According to Boltzmann equation in PBEsol, AlCr3Mg2S8 (space group R-3m) (temperature: 300) has a phonon ⟨Γ/ω⟩ at 300 K (PBEsol, BTE) of 0.69 % and a relative contribution of phonon coherences to the lattice thermal conductivity at 300 K (BTE, PBEsol) of 1.76 %.
At the Boltzmann equation in PBEsol level, rhombohedral BiFeO3 (space group R3c) (temperature: 300) shows a phonon ⟨Γ/ω⟩ at 300 K (PBEsol, BTE) of 5.07 % and a relative contribution of phonon coherences to the lattice thermal conductivity at 300 K (BTE, PBEsol) of 14.71 %.
At the Boltzmann equation in PBEsol level, O6Pd3Sr (space group Cmmm) (temperature: 300) shows a phonon ⟨Γ/ω⟩ at 300 K (PBEsol, BTE) of 0.67 % and a relative contribution of phonon coherences to the lattice thermal conductivity at 300 K (BTE, PBEsol) of 0.72 %.
According to Boltzmann equation in PBEsol, spinel CoCr2O4 (space group Fd-3m) (temperature: 300) has a phonon ⟨Γ/ω⟩ at 300 K (PBEsol, BTE) of 0.66 % and a relative contribution of phonon coherences to the lattice thermal conductivity at 300 K (BTE, PBEsol) of 1.44 %.
According to Boltzmann equation in PBEsol, Ca3Ga2Ge2SiO12 (space group I41/acd) (temperature: 300) has a phonon ⟨Γ/ω⟩ at 300 K (PBEsol, BTE) of 1.38 % and a relative contribution of phonon coherences to the lattice thermal conductivity at 300 K (BTE, PBEsol) of 12.54 %.
At the Boltzmann equation in PBEsol level, K2AuSb (space group Cmcm) (temperature: 300) shows a phonon ⟨Γ/ω⟩ at 300 K (PBEsol, BTE) of 12.00 %.